Calculated properties

Crystal  Symmetry  Functional  Cell volume per atom [Å³/atom]
Sc3HfO6  P21/m  DFT (r2SCAN)  11.0
AgAl16Ti7O40  Fmm2  DFT (r2SCAN)  10.2